Simulation summary

reaction NbH3Cp2(g) + Si2Cl6(g) + 5/2 H2(g) → NbSi2(s) + 2 CpH(g) + 6 HCl(g) / CCSD(T) with measured sublimation enthalpies and rev-vdW-DF2's formation energy of the solid / enthalpy of reaction at 298 K 3.57 eV
rutile-phase TiO2 containing 2 Y in place of Ti and 1 vacant O site per 8 formula units, lowest-energy configuration found, (101) film coherently strained to RuO2, space group P1, ideal rutile axes / LDA (remark: the same calculation in PBEsol on the r2SCAN+rVV10 structure missed its lab check; the rutile cell is partly reconstructed) / optical dielectric constant along the a axis 5.83 / high-frequency dielectric constant along b 5.78 / cc component of the high-frequency dielectric tensor ε_∞ 6.16
SiC (polytype 4H, P63mc) with 7.6×10²⁰ cm⁻³ of Te impurities at 1.56% occupancy of the Si sublattice, uncharged dopants in a regular array, each on a hexagonal site next to 4 carbon atoms, r2SCAN lattice as before doping, 3m symmetry at the dopant, SOC ignored / r²SCAN (remark: not checked against measurements; another form is close in energy, and other methods may prefer it; one dopant per cell can't show mixed charge states) / number of free charge carriers in the host bands per impurity atom 0.00
gaseous TaH4⁻, triplet, anion of: tantalum tetrahydride / ωB97X-D3(BJ) / stockholder (Hirshfeld) charge on Ta -0.02 e / per-atom H Hirshfeld charge -0.25 e / Hirshfeld N_α − N_β for the Ta atom 1.85 / Hirshfeld spin population on each H atom 0.04
Cl atom transfer from adsorbed SiCl2N(CH3)2 to the Si-terminated TaSi2(10-12) surface, leaving SiClN(CH3)2* / rev-vdW-DF2 (remark: not checked against measurements) / ΔE of reaction with adsorbates at infinite separation -0.22 eV
hydroxylated monoclinic HfO2(-111), with 2.3 terminal OH and 2.3 bridging OH per nm², reaction O-H* + AlCl3 → O-AlCl2* + HCl (first ligand exchange), simulation box cross-sectional area: 1.31 nm2 / rev-vdW-DF2//r2SCAN+rVV10 (remark: not checked against measurements; other bonds change too) / adsorption energy E_ads of the reactant (negative = exothermic) -3.04 eV / ΔE from infinitely separated reactants to infinitely separated products -1.79 eV
AlMe2Cl adsorbed on bare Si(111), with adatoms and rest atoms (2×2), molecular adsorption, coverage 0.65 nm⁻² / RPA+rSE@PBEsol//r2SCAN+rVV10 (remark: not checked against measurements; partly dissociated, with a bond stretched by over 18%; counts from the monomer, though the vapour can be largely dimers; at best metastable, as a reacted form is lower in r2SCAN+rVV10) / electronic adsorption energy ΔE_ads, exothermic negative -1.59 eV
wurtzite AlN (P63mc), vanadium (V, which isn't a vacancy) on Al's site, with the pure elements as reservoirs / HSE (remark: a hybrid suits this metal reservoir poorly; not checked against measurements) / energy of defect formation with the Fermi level at the gap centre 1.31 eV / q minimizing the formation energy E_f(q) at E_F = E_g/2 above the VBM 0.00 e / charge-state +2 formation energy (E_F at the VB maximum) -2.33 eV / charge-state +1 formation energy (E_F at the VB maximum) -1.01 eV / charge-state 0 formation energy (E_F at the VB maximum) 1.31 eV / charge-state -1 formation energy (E_F at the VB maximum) 5.96 eV
gas-phase reaction Y(OEt)3 → Y(OEt)2 + OEt / a collision-limit estimate on CCSD(T)//PBE0-D3(BJ) (remark: not checked against measurements) / log10 k_∞ (s⁻¹), upper bound, 200 °C -32.8 / log10 k_∞ (s⁻¹), upper bound, 300 °C -23.8 / log10 k_∞ (s⁻¹), upper bound, 400 °C -17.5
surface dissociation step CH3CH2CH2C* + * → CH3CH2CHC* + H* on Al/Ir-terminated IrAl(110) / RPBE//rev-vdW-DF2 (remark: not checked against measurements) / ΔE of reaction with adsorbates at infinite separation 0.00 eV
non-crystalline In-Ga oxide of metal composition In:Ga = 3:1, O atom (bonded to 4 In; 3.29 Å from the defect) at an O vacancy holding two H (charge +2; as one H on metal and a hydroxyl; the missing O was bonded to 3 In; nearest metals In at 1.8 Å, In at 2.2 Å, In at 2.3 Å, In at 3.7 Å and In at 3.7 Å) / HSE06 on r2SCAN geometries (remark: such values missed their lab check; a learned potential made the glass) / ¹⁷O NMR quadrupolar coupling parameter C_Q 2.24 MHz
Sn4RuMg (I4/mcm), r2SCAN-optimized geometry / PBEsol + Boltzmann transport with a constant relaxation time (remark: the same calculation in r2SCAN missed its lab check on Hall coefficients for a constant mean free path; the mean Hall coefficient's sign depends on the scattering that is assumed; so anisotropic that a polycrystal's value can lie far from the mean) / ordinary R_H at 295 K (H ∥ a, low-field limit, negative if electron-like) 6.66 ×10⁻¹⁰ m³/C / ordinary part of the weak-field Hall coefficient at 295 K for H//c (R_H < 0 if electron-like) 9.69 ×10⁻¹⁰ m³/C / 295 K ordinary Hall coeff. (low field, avg. over directions, − for electrons, + for holes) 7.67 ×10⁻¹⁰ m³/C
4H-SiC (P63mc), W on C's site, 4H polytype, hexagonal (h) C site, neutral, W relaxed off the site, like an interstitial beside a vacancy / r²SCAN / W–Si distance (4th nearest Si among the neighbors of W and of its original site) 2.64 angstrom / stretching constant k(W–Si) for the 4th nearest Si among atoms neighboring W or its starting site 1.6 eV/Å²
gaseous NO, name: nitric oxide / ωB97M-V//ωB97X-D3(BJ) / N 2p character of the orbital vacated on vertical ionization 62 % / O 2p character of the orbital vacated on vertical ionization 37 % / r_rms (ionized orbital, vertical ionization) 1.1 angstrom
α-cristobalite SiO2(101) with 4.9 Si-H per nm², etch step (*O)3SiH + HF(g) + NH3(g) → (*O)2SiHF + *OH + NH3(g) (HF breaking the Si-O back bond, with NH3 as the proton's relay), simulation box with 1.63 nm² in-plane area / HSE06-D3(BJ)//r2SCAN+rVV10 with a ωB97M-V cluster correction (remark: r2SCAN+rVV10 missed its lab check on barriers; a better way to the gas may need less; a higher saddle may lie on the way; the saddle covers only a later part of the step) / ΔE_overall (maximum of later-state minus earlier-state energy, incl. desorption) 0.96 eV
CHC on O-precovered Ir(111) (3.9 O/nm²), slab area 1.03 × 10⁻¹⁴ cm² per cell / r2SCAN+rVV10//rev-vdW-DF2 (remark: the same calculation in rev-vdW-DF2 missed its lab check on clean surfaces) / ΔE_form (ref. CH4(g) and H2(g)) 2.97 eV / change in E_ads with respect to the pristine surface (positive = less strongly bound) 0.36 eV
the third transition state in the aqueous cleavage of the Si-O bond of Si((CH2)3NH2)(OH)2-OSiH3 (a cluster model of a low-k film or a silane's monolayer) by water, 3 further explicit waters, in pure water, associative path; at this point: Si-O breaks / ωB97M-V/SMD//B3LYP-D4 / WBI of the Si–O bond to the leaving group 0.23 / central Si atomic charge (IAO) 1.78 e / intrinsic atomic orbital (IAO) charge of the departing oxygen -1.06 e
amorphous Al2O3 surface at a coverage of 7.2 OH per nm², surface Al atom (bonded to 4 O; 3.1 Å below the adsorbate-free surface's top heavy atom) beside reacted Mo(NMe2)4 (turned into C8H25MoN4 (with H from the slab, on O)), θ = 0.90 nm⁻² / HSE06 ΔSCF on r2SCAN+rVV10 geometries (remark: its lab check passed, but had no case like this; one small patch, and a learned potential made the glass; the surface is metastable, as it has a lower form; its calibration, in a metal, may not carry over; other products may be lower) / Al 2p3/2 core ionization energy (relative to the vacuum level of the surface with no adsorbate, calibrated using one experimental peak) 79.43 eV
H atom transfer from adsorbed COOH to the Si-terminated CoSi2(111) surface, leaving CO2* / RPBE//rev-vdW-DF2 (remark: not checked against measurements) / ΔE of reaction with adsorbates at infinite separation -0.25 eV
amorphous phase of In-Ga-Zn-O with 1:1:4 cation stoichiometry, O atom (bonded to 1 In, 1 Ga and 2 Zn; 3.58 Å from the defect) at interstitial H (charge -1; as a hydroxyl; nearest metals Zn at 2.4 Å, Zn at 2.4 Å, Ga at 3.1 Å, In at 3.4 Å and Ga at 3.4 Å) / LAK on r2SCAN geometries (remark: such values missed their lab check; a learned potential made the glass; metals trap two of the electrons, and in HSE06 such forms are almost never as stable as charge +1) / ¹⁷O NMR quadrupolar coupling parameter C_Q -2.56 MHz
m-phase ZrO2(010) film between TiN(001) contacts with 5.5 added oxygen atoms per square nanometer, Ti atom (bonded to 1 O at 1.85 Å and 5 N at 2.11 to 2.34 Å; 2.0 Å from the defect's centre; in the electrode's outer plane) at an O vacancy (2.0 Å into the monoclinic ZrO2(010) from the electrode's outer plane) in a stack / LAK ΔSCF on r2SCAN geometries (remark: atoms' shifts narrowly missed their lab check; one small model of the interface; includes a wider rearrangement of the stack; atoms move off their sites; the defect has rebonded away from its first site) / Ti 2p3/2 CEBE (zero at E_F, scale calibrated to one measured line) 455.98 eV / Ti 2p core-level shift relative to the mean binding energy inside the defect-free electrode 1.07 eV
an isolated pair of neutral Be and Y atoms, lowest electronic state found, spin-unrestricted / scalar-relativistic r2SCAN / ⟨S^2⟩ at 0.1 Å separation 8.75 / ⟨S^2⟩ at 0.125 Å separation 8.75 / ⟨S^2⟩ at 0.15 Å separation 8.75 / ⟨S^2⟩ at 0.2 Å separation 8.75 / ⟨S^2⟩ at 0.25 Å separation 8.75 / ⟨S^2⟩ at 0.3 Å separation 0.76
HfGa2 (I41/amd), r2SCAN structure / LAK + Boltzmann transport with a constant mean free path (remark: not checked against measurements) / orbital magnetoresistance with the field perpendicular to the current (three-axis average, field × mean free path = 100 T nm) 3.1 % / orbital magnetoresistance with the field perpendicular to the current (three-axis average, field × mean free path = 1000 T nm) 57 % / relative resistivity change from orbital motion in a longitudinal magnetic field, averaged over three axes at Bℓ = 100 T nm 1.5 % / relative resistivity change from orbital motion in a longitudinal magnetic field, averaged over three axes at Bℓ = 1000 T nm 25 %
unsupported (101) nanosheet comprising 8 cationic layers of orthorhombic Pca21-ZrO2, polarized along c, with F⁻ adsorbates on the positive surface and fluorine substituted for oxygen on the negative, each at a coverage of 1 per 37 Å² / one-shot HSE06 on r2SCAN+rVV10 orbitals and geometries (remark: not checked against measurements) / surface energy (mean of both faces, relative to the crystal and free HF and H2O at 0 K) 0.9 J m-2 / relative energy ΔE with the bulk m-phase (P21/c) and isolated HF and H2O at 0 K as reference states 330.1 meV per cation / energy of the parent bulk crystal relative to the bulk monoclinic (P21/c) phase 62.4 meV per cation / reaction energy ΔE_r of the bare film with HF, releasing H2O, per pair of charges placed on the faces (negative if exothermic) -3.957 eV / ionisation energy minus that of the adsorbate-free film (taken from the bulk valence band edge, mean of both sides) 0.44 eV
Al3Sc (Pm-3m), I trapped at a vacancy of Sc, I next to 3 Sc and 9 Al, one Al atom moved from its own site to a site of Sc / r²SCAN (remark: not checked against measurements; the small cell strains the interstitial, raising its energy) / E_b of interstitial I to the vacancy (no ZPE, E_b > 0 for attraction) 2.44 eV / binding energy E_b between the vacancy and the I interstitial (zero-point vibrations included, positive if binding is favourable) 2.44 eV
c-boron nitride, Ga_{B}, charge state 0, 1×10²⁰ defects per cm³ / PBEsol (partly with r2SCAN force constants) + T-matrix and Boltzmann transport (remark: the same calculation in r2SCAN missed its lab check) / lattice thermal conductivity reduction at room temperature 58 % / thermal resistivity increment ΔW (300 K) 1.6 m K/kW
Si0.5Ge0.5(100)-2×1 with one F saturating the dangling bond of each dimer atom, etch step F2(g) → F (on a further Si) + F (on the site's own Si and its neighbour Ge), with the surface's Si-Ge parted (the first reaction of F2 near the Si-Si back bond of (*Ge)(*GeF)(*Si)SiF), at a site with one Si that starts bonded to F at 1.59, Si at 2.35, Ge at 2.39 and Ge at 2.47 Å, 1.22 nm² cell / HSE06-D3(BJ)//r2SCAN+rVV10 (remark: its k-points omit Γ, so the gap may be too wide; one random arrangement of the alloy; the saddle may be that of another motion) / theoretical energy gap E_g of the thin slab with its surface states at the transition state 1.82 eV
(Y, Nb)-codoped t-HfO2 (P42/nmc) with dopants on 3.12% and 3.12% of cation sites, respectively, fully relaxed, single Hf30YNbO64 SQS / r2SCAN+rVV10 / average volume per cation 33.10 Å3
Ca and Ta co-doped wurtzite AlN (8.33% and 4.17% of cation sites, respectively), fully relaxed, single Al42Ca4Ta2N48 SQS / r2SCAN+rVV10 / mean Z*_⊥(Al), perpendicular to c 2.57 e / mean c-axis Born effective charge of Al 2.72 e / mean Z*_⊥(Ca), perpendicular to c 2.20 e / mean c-axis Born effective charge of Ca 2.25 e / mean Z*_⊥(Ta), perpendicular to c 3.64 e / mean c-axis Born effective charge of Ta 4.15 e
formation of Rh(SiH3)2Cl(CO)2 from RhCl(CO)2 and Si2H6 by gas-phase oxidative addition / ωB97X-D3(BJ) / Rh Hirshfeld charge (first reactant) 0.27 e / d(Si–Si) of the reacting bond in the second reactant 2.33 angstrom / Mayer bond index of the reacting Si–Si bond of the second reactant 0.95 / reaction-site Si charge in the second reactant from Hirshfeld population analysis 0.2 e
zinc oxide (ZnO), Ag_{Zn}, total magnetic moment 1 μB for q = 0 and 0 μB for q = -1 / HISS / mass-weighted structural difference ΔQ = (Σ m_i ΔR_i²)^½ between charge states 0 and -1 1.82 amu^½ Å / largest atomic displacement between the 0 and -1 charge states 0.19 angstrom
CH3NH2 adsorbed on Mo(111) / RPBE//rev-vdW-DF2 (remark: the same calculation in rev-vdW-DF2 missed its lab check on binding energies) / Gibbs free energy change on adsorption (harmonic) at 200 °C and 10 Pa 0.47 eV / Gibbs free energy change on adsorption (harmonic) at 300 °C and 10 Pa 0.70 eV / Gibbs free energy change on adsorption (harmonic) at 400 °C and 10 Pa 0.93 eV